First-principles data

r²SCAN+rVV10 gives the reaction C5H9O2* → C5H9O* + O* at a full inhibitor layer of pivalic acid (bound by tBuCOOH → C5H9O2* + ½ H2; 3.8 per nm²) on bare Ru(0001) (1.57 nm² cell) (remark: this method missed its lab check on layers' densities and losses; the products may lie far above their lowest places) a reaction energy before product desorption of 0.44 eV. optB88-vdW//rev-vdW-DF2 gives CH₃CCH(a) → CH₂CCH(a) + H(a) on the Mo(321) facet (remark: not checked against measurements) a reaction energy with each species adsorbed separately of -0.15 eV.